HSE06 predicts that the (010) face of BaSnS$_{3}$ (space group Pnma) (3.9 Å film) has an EA of 3.25 eV. PBEsol gives the (100) face of LiFeCl$_{4}$ (space group I$\bar{4}$) (11.1 Å film) an EA of 6.54 eV. r²SCAN gives the (001) face of CdHgTe$_{2}$ (space group Pnma) (6.0 Å film) an EA of 4.03 eV. r2SCAN+D4+SOC predicts that the (100) face of BiF$_{3}$ (space group Cmcm) (9.5 Å film) has an EA of 2.98 eV. HSE06 gives the (100) face of CaYAgS$_{3}$ (space group P2$_{1}$/m) (21.9 Å film) an EA of 4.35 eV. PBEsol gives a (10-10) film of CdSe (about 11 Å thick, with Te for the outermost Se) an EA of 4.35 eV. HSE06 predicts that a neutral Se vacancy in a sheet of HfSeHBr (36-atom cell) (remark: doubtful) has an EA of 3.90 eV. TM gives the (100) surface of MgTl2SiTe4 (space group I-42m) (16.7 Å film) an EA of 4.53 eV. HISS predicts that a sheet of Sn$_{2}$Mo$_{2}$S$_{5}$Se$_{3}$ (space group Cm) (2 layers) (remark: doubtful) has an EA of 4.96 eV. HSEsol+SOC gives a sheet of SnGeO3 (space group P21/c) (1 layer) an EA of 3.20 eV. HISS gives the (11$\bar{2}$0) face of In$_{4}$N$_{3}$As (space group P3m1) (9.2 Å film) an EA of 4.51 eV. TPSS gives the (11$\bar{2}$0) face of CdHgO$_{2}$ (space group R$\bar{3}$m) (5.2 Å film) an EA of 4.09 eV. r2SCAN+rVV10 predicts that the (010) face of FeSeS (space group P2$_{1}$/c) (5.5 Å film) has an EA of 4.95 eV. HSE06+D3(BJ) predicts that a sheet of UO2F2 (space group R-3m) (3 layers) has an EA of 5.26 eV. r2SCAN+rVV10 gives the (100) surface of K2CuVSe4 (space group Fddd) (4.2 Å film) an EA of 3.89 eV. HSE06 predicts that an O-on-F substitution (site 6 of 6) in a sheet of CuV$_{2}$F$_{12}$ (2.08% O) (remark: doubtful) has an EA of 7.75 eV. r²SCAN gives the (11$\bar{2}$0) face of In$_{2}$Ga$_{2}$N$_{3}$As (space group P3m1) (5.3 Å film) an EA of 4.63 eV. HSE06 predicts that the (010) surface of Bi3PS3 (space group P21/m) (4.1 Å film) has an EA of 3.96 eV. TM predicts that the (010) face of In$_{3}$Ga$_{2}$P$_{4}$Sb (space group Cm) (4.1 Å film) has an EA of 3.58 eV. r²SCAN predicts that the (001) face of CuBiO$_{3}$ (space group P2$_{1}$/c) (8.4 Å film) has an EA of 4.88 eV. HSE12 gives the (010) face of InAl$_{4}$As$_{3}$Sb$_{2}$ (space group Cm) (6.3 Å film) an EA of 4.69 eV. MGGAC predicts that a sheet of SnI$_{2}$ (space group C2/m) (2 layers) has an EA of 3.53 eV. r²SCAN predicts that the (010) face of Sr$_{2}$Zn$_{3}$O$_{5}$ (space group Immm) (8.4 Å film) has an EA of 2.57 eV. HSE06 predicts that the (010) face of SrBiO$_{2}$Cl (space group P2$_{1}$/m) (6.3 Å film) has an EA of 1.50 eV. r²SCAN gives a sheet of V$_{2}$CdBr$_{6}$ an EA of 3.22 eV. optPBE-vdW predicts that the (100) face of AgSbS$_{2}$ (space group Pnma) (9.3 Å film) has an EA of 4.81 eV. TM predicts that Nb substituting for Zr in a sheet of Hf2ZrS4Se2 (1 in 4) has an EA of 5.29 eV. HISS gives a sheet of MgMoO$_{4}$ (space group C2/c) (1 layer) an EA of 4.30 eV. PBEsol predicts that the (110) surface of ZnCN2 (space group I-42d) (9.3 Å film) has an EA of 2.95 eV. sX-LDA predicts that the (111) face of vacancy-ordered double perovskite Rb$_{2}$ZrCl$_{6}$ (17.5 Å film) has an EA of 3.23 eV. HSE06 gives the (0001) face of YLuO$_{3}$ (space group R$\bar{3}$) (14.9 Å film) an EA of 0.87 eV. r²SCAN gives the (100) surface of InGa2As2Sb (space group Imm2) (6.3 Å film) an EA of 4.52 eV.